First-principles data

When UCo₂Ge₂ [#12] is calculated with r2SCAN, the elastic stiffness constant C11 is 200 GPa, the elastic stiffness constant C12 is 83.8 GPa, the elastic stiffness constant C13 is 94.5 GPa, the elastic stiffness constant C22 is 170 GPa, the elastic stiffness constant C23 is 115 GPa and the elastic stiffness constant C33 is 198 GPa.
When BaSb₂As [#12] is calculated with r²SCAN+rVV10, the elastic stiffness constant C44 is 15.9 GPa, the elastic stiffness constant C55 is 25.4 GPa, the elastic stiffness constant C66 is 28.0 GPa, the elastic stiffness constant C15 is 1.5 GPa, the elastic stiffness constant C25 is -4.1 GPa and the elastic stiffness constant C35 is 4.0 GPa.
When phe-beryllium phosphorus nitride is calculated with r2SCAN, the elastic stiffness constant C15 is 0.8 GPa.
When TiVInC [P63mc] is calculated with r2SCAN, the elastic stiffness constant C11 is 275 GPa, the elastic stiffness constant C12 is 49.1 GPa, the elastic stiffness constant C13 is 89.9 GPa, the elastic stiffness constant C33 is 260 GPa and the elastic stiffness constant C44 is 105 GPa.
We ran r2SCAN on Mn₄CuZnN₂ [#38] and found that its elastic stiffness constant C11 is 231 GPa, its elastic stiffness constant C12 is 54.3 GPa, its elastic stiffness constant C13 is 50.3 GPa, its elastic stiffness constant C22 is 226 GPa, its elastic stiffness constant C23 is 57.1 GPa and its elastic stiffness constant C33 is 226 GPa.
When La₃Ni₂Ge₇ [#65] is calculated with r2SCAN, the elastic stiffness constant C44 is 43.5 GPa, the elastic stiffness constant C55 is 63.4 GPa and the elastic stiffness constant C66 is 52.8 GPa.
We ran r2SCAN on ScHfIr [#62] and found that its elastic stiffness constant C44 is 40.6 GPa, its elastic stiffness constant C55 is 28.5 GPa and its elastic stiffness constant C66 is 44.3 GPa.
When BaP₈ [#2] is calculated with r2SCAN, the elastic stiffness constant C24 is 6.0 GPa, the elastic stiffness constant C25 is -5.2 GPa, the elastic stiffness constant C26 is -8.4 GPa, the elastic stiffness constant C34 is 12.0 GPa, the elastic stiffness constant C35 is -10.2 GPa and the elastic stiffness constant C36 is -2.4 GPa.
We ran r2SCAN on ScSe2 [C2/m] and found that its elastic stiffness constant C44 is 22.9 GPa, its elastic stiffness constant C55 is 22.4 GPa, its elastic stiffness constant C66 is 24.7 GPa, its elastic stiffness constant C15 is 11.7 GPa, its elastic stiffness constant C25 is 0.9 GPa and its elastic stiffness constant C35 is -6.7 GPa.
We ran r2SCAN on Sr₂AuGe₂ [#12] and found that its elastic stiffness constant C44 is 39.0 GPa, its elastic stiffness constant C55 is 31.8 GPa, its elastic stiffness constant C66 is 28.5 GPa, its elastic stiffness constant C15 is -11.6 GPa, its elastic stiffness constant C25 is 0.6 GPa and its elastic stiffness constant C35 is -15.8 GPa.
When Ba3Rh(BO3)3 [R-3] is calculated with r2SCAN, the elastic stiffness constant C11 is 135 GPa, the elastic stiffness constant C12 is 57.5 GPa, the elastic stiffness constant C13 is 74.9 GPa, the elastic stiffness constant C33 is 197 GPa, the elastic stiffness constant C44 is 49.6 GPa and the elastic stiffness constant C14 is 1.0 GPa.
We ran r2SCAN on Fe4Co [R-3m] and found that its elastic stiffness constant C11 is 347 GPa, its elastic stiffness constant C12 is 124 GPa, its elastic stiffness constant C13 is 119 GPa, its elastic stiffness constant C33 is 304 GPa, its elastic stiffness constant C44 is 90.7 GPa and its elastic stiffness constant C14 is -32.3 GPa.
We ran r2SCAN on LaIrPtAl₅ [#44] and found that its elastic stiffness constant C11 is 185 GPa, its elastic stiffness constant C12 is 74.1 GPa, its elastic stiffness constant C13 is 47.8 GPa, its elastic stiffness constant C22 is 193 GPa, its elastic stiffness constant C23 is 79.7 GPa and its elastic stiffness constant C33 is 160 GPa.
We ran r²SCAN+rVV10 on BaRuGe [#129] and found that its elastic stiffness constant C11 is 132 GPa, its elastic stiffness constant C12 is 42.0 GPa, its elastic stiffness constant C13 is 16.4 GPa, its elastic stiffness constant C33 is 16.9 GPa, its elastic stiffness constant C44 is 8.6 GPa and its elastic stiffness constant C66 is 61.4 GPa.
When ZrTi₃As₄ [#156] is calculated with r2SCAN, the elastic stiffness constant C11 is 196 GPa, the elastic stiffness constant C12 is 79.7 GPa, the elastic stiffness constant C13 is 93.2 GPa, the elastic stiffness constant C33 is 217 GPa, the elastic stiffness constant C44 is 117 GPa and the elastic stiffness constant C14 is -3.1 GPa.
When V₂Rh₃Zn [#123] is calculated with r2SCAN, the elastic stiffness constant C11 is 383 GPa, the elastic stiffness constant C12 is 90.6 GPa, the elastic stiffness constant C13 is 174 GPa, the elastic stiffness constant C33 is 293 GPa, the elastic stiffness constant C44 is 117 GPa and the elastic stiffness constant C66 is 75.0 GPa.
We ran r2SCAN on Ti₃Ni₂Ir₂ [#12] and found that its elastic stiffness constant C44 is 109 GPa, its elastic stiffness constant C55 is 73.4 GPa, its elastic stiffness constant C66 is 96.7 GPa, its elastic stiffness constant C15 is -21.9 GPa, its elastic stiffness constant C25 is 15.4 GPa and its elastic stiffness constant C35 is 29.1 GPa.
We ran r²SCAN+U on Ba₂VOF₆ [#9] and found that its elastic stiffness constant C44 is 32.5 GPa, its elastic stiffness constant C55 is 30.2 GPa, its elastic stiffness constant C66 is 31.7 GPa, its elastic stiffness constant C15 is -11.3 GPa, its elastic stiffness constant C25 is 2.8 GPa and its elastic stiffness constant C35 is -6.1 GPa.
When MnSn₂TeO₈ [#65] is calculated with r²SCAN+U, the elastic stiffness constant C44 is 82.8 GPa, the elastic stiffness constant C55 is 82.3 GPa and the elastic stiffness constant C66 is 39.0 GPa.
When vanadium sesquioxide (V₂O₃) [#15] is calculated with r²SCAN+U, the elastic stiffness constant C46 is -17.5 GPa.
We ran r2SCAN on Sc₄AuGa₃ [#123] and found that its elastic stiffness constant C11 is 113 GPa, its elastic stiffness constant C12 is 81.7 GPa, its elastic stiffness constant C13 is 77.5 GPa, its elastic stiffness constant C33 is 114 GPa, its elastic stiffness constant C44 is 65.0 GPa and its elastic stiffness constant C66 is 59.3 GPa.
We ran r2SCAN on Zr₆NS [#155] and found that its elastic stiffness constant C11 is 200 GPa, its elastic stiffness constant C12 is 88.9 GPa, its elastic stiffness constant C13 is 92.0 GPa, its elastic stiffness constant C33 is 177 GPa, its elastic stiffness constant C44 is 46.7 GPa and its elastic stiffness constant C14 is -11.5 GPa.
When NiAsO₂ [#1] is calculated with r²SCAN+U, the elastic stiffness constant C11 is 141 GPa, the elastic stiffness constant C12 is 53.7 GPa, the elastic stiffness constant C13 is 63.1 GPa, the elastic stiffness constant C22 is 121 GPa, the elastic stiffness constant C23 is 68.5 GPa and the elastic stiffness constant C33 is 159 GPa.
We ran r2SCAN on Ti4AlC3 [P63/mmc] and found that its elastic stiffness constant C11 is 410 GPa, its elastic stiffness constant C12 is 87.2 GPa, its elastic stiffness constant C13 is 79.2 GPa, its elastic stiffness constant C33 is 343 GPa and its elastic stiffness constant C44 is 141 GPa.